{"compound": "ferroelectric Pca2_1 Hf0.5Zr0.5O2(111) film sandwiched between Ru(0001) electrodes under short-circuit conditions", "system": "8 cation planes thick, ordered alloy, hcp Ru strained to fit the film, abrupt single-domain model, polarization counted from cubic fluorite, at the interface that the polarization points away from", "method": "r2SCAN+rVV10", "remark": "not checked against measurements", "areal density of contacts from the film's Hf to the electrode's Ru [per nm²]": 15.5, "shortest length of contacts from the film's Hf to the electrode's Ru [Å]": 3.00, "mean length of contacts from the film's Hf to the electrode's Ru [Å]": 3.43}